Relaxed structures from a DFT study of AlAs (F-43m); in tension along [211]

They can include metastable forms, forms that only their symmetry keeps from distorting, and reference structures, such as a clean host or a free molecule. Many lattices were held, and may come from another functional.

The crystal (AlAs), relaxed in r2SCAN with its tensile strain held at 1% and its other strains free:
{"group": "Cm", "cell": {"a": 6.959, "b": 4.0, "c": 4.015, "beta": 124.7}, "sites": [["Al", "2a", 0.4997, 0.5, 0.9988], ["As", "2a", 0.2503, 0.5, 0.2512]]}

The crystal (AlAs), relaxed in r2SCAN with its tensile strain held at 2.5% and its other strains free:
{"group": "Cm", "cell": {"a": 6.966, "b": 3.984, "c": 4.016, "beta": 123.82}, "sites": [["Al", "2a", 0.4995, 0.5, 0.9972], ["As", "2a", 0.2505, 0.5, 0.2528]]}

The crystal (AlAs), relaxed in r2SCAN with its tensile strain held at 5% and its other strains free:
{"group": "Cm", "cell": {"a": 6.978, "b": 3.96, "c": 4.021, "beta": 122.38}, "sites": [["Al", "2a", 0.4994, 0.5, 0.995], ["As", "2a", 0.2506, 0.5, 0.255]]}

The crystal (AlAs), relaxed in r2SCAN with its tensile strain held at 7.5% and its other strains free:
{"group": "Cm", "cell": {"a": 6.992, "b": 3.938, "c": 4.026, "beta": 120.94}, "sites": [["Al", "2a", 0.4994, 0.5, 0.9933], ["As", "2a", 0.2506, 0.5, 0.2567]]}

The crystal (AlAs), relaxed in r2SCAN with its tensile strain held at 10% and its other strains free:
{"group": "Cm", "cell": {"a": 6.998, "b": 3.923, "c": 4.038, "beta": 119.54}, "sites": [["Al", "2a", 0.4997, 0.5, 0.9922], ["As", "2a", 0.2503, 0.5, 0.2578]]}

The crystal (AlAs), relaxed in r2SCAN with its tensile strain held at 12.5% and its other strains free:
{"group": "Cm", "cell": {"a": 7.003, "b": 3.91, "c": 4.052, "beta": 118.16}, "sites": [["Al", "2a", 0.0003, 0, 0.9918], ["As", "2a", 0.2497, 0.5, 0.2582]]}

The crystal (AlAs), relaxed in r2SCAN with its tensile strain held at 15% and its other strains free:
{"group": "Cm", "cell": {"a": 7.003, "b": 3.902, "c": 4.072, "beta": 116.82}, "sites": [["Al", "2a", 0.0012, 0, 0.9921], ["As", "2a", 0.2488, 0.5, 0.2579]]}

The crystal (AlAs), relaxed in r2SCAN with its tensile strain held at 17.5% and its other strains free:
{"group": "Cm", "cell": {"a": 7.011, "b": 3.896, "c": 4.093, "beta": 115.53}, "sites": [["Al", "2a", 0.0026, 0, 0.9939], ["As", "2a", 0.2474, 0.5, 0.2561]]}

The crystal (AlAs), relaxed in r2SCAN with its tensile strain held at 22.5% and its other strains free:
{"group": "Cm", "cell": {"a": 7.003, "b": 3.895, "c": 4.167, "beta": 113.21}, "sites": [["Al", "2a", 0.0072, 0, 0.0023], ["As", "2a", 0.2428, 0.5, 0.2477]]}

The crystal (AlAs), relaxed in r2SCAN with its tensile strain held at 20% and its other strains free:
{"group": "Cm", "cell": {"a": 7.009, "b": 3.894, "c": 4.129, "beta": 114.37}, "sites": [["Al", "2a", 0.0047, 0, 0.9977], ["As", "2a", 0.2453, 0.5, 0.2523]]}

The crystal (AlAs), relaxed in PBEsol with its tensile strain held at 1% and its other strains free:
{"group": "Cm", "cell": {"a": 6.956, "b": 4.0, "c": 4.012, "beta": 124.66}, "sites": [["Al", "2a", 0.0002, 0, 0.0012], ["As", "2a", 0.2498, 0, 0.7488]]}

The crystal (AlAs), relaxed in PBEsol with its tensile strain held at 2.5% and its other strains free:
{"group": "Cm", "cell": {"a": 6.965, "b": 3.982, "c": 4.014, "beta": 123.79}, "sites": [["Al", "2a", 0.4995, 0.5, 0.997], ["As", "2a", 0.2505, 0.5, 0.253]]}

The crystal (AlAs), relaxed in PBEsol with its tensile strain held at 5% and its other strains free:
{"group": "Cm", "cell": {"a": 6.974, "b": 3.956, "c": 4.018, "beta": 122.33}, "sites": [["Al", "2a", 0.4992, 0.5, 0.9944], ["As", "2a", 0.2508, 0.5, 0.2556]]}

The crystal (AlAs), relaxed in PBEsol with its tensile strain held at 7.5% and its other strains free:
{"group": "Cm", "cell": {"a": 6.988, "b": 3.932, "c": 4.02, "beta": 120.87}, "sites": [["Al", "2a", 0.4993, 0.5, 0.9926], ["As", "2a", 0.2507, 0.5, 0.2574]]}

The crystal (AlAs), relaxed in PBEsol with its tensile strain held at 10% and its other strains free:
{"group": "Cm", "cell": {"a": 6.99, "b": 3.916, "c": 4.029, "beta": 119.42}, "sites": [["Al", "2a", 0.4996, 0.5, 0.991], ["As", "2a", 0.2504, 0.5, 0.259]]}

The crystal (AlAs), relaxed in PBEsol with its tensile strain held at 12.5% and its other strains free:
{"group": "Cm", "cell": {"a": 6.995, "b": 3.901, "c": 4.039, "beta": 117.99}, "sites": [["Al", "2a", 0.0002, 0, 0.9902], ["As", "2a", 0.2498, 0.5, 0.2598]]}

The crystal (AlAs), relaxed in PBEsol with its tensile strain held at 15% and its other strains free:
{"group": "Cm", "cell": {"a": 6.995, "b": 3.892, "c": 4.054, "beta": 116.59}, "sites": [["Al", "2a", 0.001, 0, 0.99], ["As", "2a", 0.249, 0.5, 0.26]]}

The crystal (AlAs), relaxed in PBEsol with its tensile strain held at 17.5% and its other strains free:
{"group": "Cm", "cell": {"a": 6.999, "b": 3.883, "c": 4.071, "beta": 115.23}, "sites": [["Al", "2a", 0.0023, 0, 0.991], ["As", "2a", 0.2477, 0.5, 0.259]]}

The crystal (AlAs), relaxed in PBEsol with its tensile strain held at 22.5% and its other strains free:
{"group": "Cm", "cell": {"a": 6.996, "b": 3.872, "c": 4.125, "beta": 112.68}, "sites": [["Al", "2a", 0.006, 0, 0.9964], ["As", "2a", 0.244, 0.5, 0.2536]]}

The crystal (AlAs), relaxed in PBEsol with its tensile strain held at 25% and its other strains free:
{"group": "Cm", "cell": {"a": 6.99, "b": 3.872, "c": 4.164, "beta": 111.53}, "sites": [["Al", "2a", 0.0087, 0, 0.0015], ["As", "2a", 0.2413, 0.5, 0.2485]]}

The crystal (AlAs), relaxed in PBEsol with its tensile strain held at 20% and its other strains free:
{"group": "Cm", "cell": {"a": 7.0, "b": 3.876, "c": 4.097, "beta": 113.95}, "sites": [["Al", "2a", 0.0039, 0, 0.9932], ["As", "2a", 0.2461, 0.5, 0.2568]]}

The crystal (AlAs), relaxed in RPBE with its tensile strain held at 1% and its other strains free:
{"group": "Cm", "cell": {"a": 7.071, "b": 4.068, "c": 4.08, "beta": 124.68}, "sites": [["Al", "2a", 0.4998, 0.5, 0.9989], ["As", "2a", 0.2502, 0.5, 0.2511]]}

The crystal (AlAs), relaxed in RPBE with its tensile strain held at 2.5% and its other strains free:
{"group": "Cm", "cell": {"a": 7.078, "b": 4.052, "c": 4.084, "beta": 123.83}, "sites": [["Al", "2a", 0.4996, 0.5, 0.9973], ["As", "2a", 0.2504, 0.5, 0.2527]]}

The crystal (AlAs), relaxed in RPBE with its tensile strain held at 5% and its other strains free:
{"group": "Cm", "cell": {"a": 7.091, "b": 4.028, "c": 4.091, "beta": 122.41}, "sites": [["Al", "2a", 0.4995, 0.5, 0.9955], ["As", "2a", 0.2505, 0.5, 0.2545]]}

The crystal (AlAs), relaxed in RPBE with its tensile strain held at 7.5% and its other strains free:
{"group": "Cm", "cell": {"a": 7.1, "b": 4.009, "c": 4.102, "beta": 121.01}, "sites": [["Al", "2a", 0.4994, 0.5, 0.9936], ["As", "2a", 0.2506, 0.5, 0.2564]]}

The crystal (AlAs), relaxed in RPBE with its tensile strain held at 10% and its other strains free:
{"group": "Cm", "cell": {"a": 7.108, "b": 3.994, "c": 4.116, "beta": 119.65}, "sites": [["Al", "2a", 0.4998, 0.5, 0.9928], ["As", "2a", 0.2502, 0.5, 0.2572]]}

The crystal (AlAs), relaxed in RPBE with its tensile strain held at 12.5% and its other strains free:
{"group": "Cm", "cell": {"a": 7.112, "b": 3.982, "c": 4.134, "beta": 118.3}, "sites": [["Al", "2a", 0.0003, 0, 0.9925], ["As", "2a", 0.2497, 0.5, 0.2575]]}

The crystal (AlAs), relaxed in RPBE with its tensile strain held at 15% and its other strains free:
{"group": "Cm", "cell": {"a": 7.124, "b": 3.974, "c": 4.151, "beta": 116.98}, "sites": [["Al", "2a", 0.0015, 0, 0.9939], ["As", "2a", 0.2485, 0.5, 0.2561]]}

The crystal (AlAs), relaxed in RPBE with its tensile strain held at 17.5% and its other strains free:
{"group": "Cm", "cell": {"a": 7.119, "b": 3.97, "c": 4.183, "beta": 115.76}, "sites": [["Al", "2a", 0.003, 0, 0.9959], ["As", "2a", 0.247, 0.5, 0.2541]]}

The crystal (AlAs), relaxed in RPBE with its tensile strain held at 20% and its other strains free:
{"group": "Cm", "cell": {"a": 7.121, "b": 3.968, "c": 4.223, "beta": 114.65}, "sites": [["Al", "2a", 0.0051, 0, 0.9999], ["As", "2a", 0.2449, 0.5, 0.2501]]}

The crystal (AlAs), relaxed in RPBE with its tensile strain held at 22.5% and its other strains free:
{"group": "Cm", "cell": {"a": 7.107, "b": 3.973, "c": 4.28, "beta": 113.69}, "sites": [["Al", "2a", 0.008, 0, 0.0065], ["As", "2a", 0.242, 0.5, 0.2435]]}

The crystal (AlAs), relaxed in RPBE with its tensile strain held at 21.25% and its other strains free:
{"group": "Cm", "cell": {"a": 7.112, "b": 3.969, "c": 4.25, "beta": 114.13}, "sites": [["Al", "2a", 0.0065, 0, 0.0029], ["As", "2a", 0.2435, 0.5, 0.2471]]}

The crystal (AlAs), relaxed in RPBE with its tensile strain held at 18.78% and its other strains free:
{"group": "Cm", "cell": {"a": 7.119, "b": 3.968, "c": 4.206, "beta": 115.21}, "sites": [["Al", "2a", 0.0042, 0, 0.9982], ["As", "2a", 0.2458, 0.5, 0.2518]]}
